DFT results

Compound, Case, Theory, Remark, Result
"Ru(0001), with a quarter layer of O in hcp hollows (2×2)", "tricarbonyl(2,3-dimethylbutadiene)ruthenium adsorbed, 1.01 nm² cell", r2SCAN+rVV10, -, minimum C(molecule)–Ru(surface) distance 2.17 Å; minimum O(molecule)–Ru(surface) distance 2.14 Å; max. Δd/d0 of the molecule's C-O bonds on adsorption 8 %; adsorbate net charge from Bader analysis -1.21 e
low-density a-InGaZnO4 (ρ = 5.24 g/cm³), "O atom (bonded to 2 In, 1 Ga and 1 Zn; 3.50 Å from the defect) at interstitial H (charge -1; as a hydroxyl; nearest metals Zn at 2.6 Å, In at 2.7 Å, In at 2.7 Å, Ga at 3.0 Å and Ga at 3.3 Å)", HSE06 on r2SCAN geometries, "such values missed their lab check; a learned potential made the glass; metals trap two of the electrons, and in HSE06 such forms are almost never as stable as charge +1; includes a lasting rearrangement of the glass", NQCC C_Q for ¹⁷O 3.29 MHz
amorphous SiO2 film surface with an areal OH density of 4.1/nm², "reaction OH* + imidazole → N2C3H3* + H2O, A = 1.45 nm² per cell", optB88-vdW//r2SCAN+rVV10, r2SCAN+rVV10 missed its lab check on barriers; one patch of a glass that a learned potential made; the adsorbed and transition states count from slightly different forms of the surface; the reference surface relaxed to a lower form; the slab has a lower form, "ETS − EIS, with the adsorbed state as initial state (IS) 2.14 eV"
(-111)-oriented monoclinic HfO2 after surface hydroxylation (2.3 × 10¹⁴ terminal and 2.3 × 10¹⁴ bridging OH groups/cm²), "C atom (in C12H15HfO; bonded to 3 C and Hf; one of 2 alike) of the adsorbed product of the step O-Hf(MeCp)2(OMe)* + H2O → O-Hf(MeCp)2(OH)* + MeOH (earlier: Hf(MeCp)2Me(OMe) binds at O-H and loses Me as CH4), θ = 0.76 nm⁻²", r2SCAN ΔSCF on r2SCAN+rVV10 geometries, "its lab check passed, but had no case like this; the product may have lower forms", "C 1s core-level binding energy (CLBE, from the surface's pre-adsorption vacuum level, aligned to one measured peak) 289.88 eV"